Calculated properties

We ran hybrid DFT (HSE06) on KAuS (Cmcm) (remark: doubtful: it relaxed to a cell whose proportions differ from the given one's by over 8%) and found that its energy of formation is -0.82 eV per atom.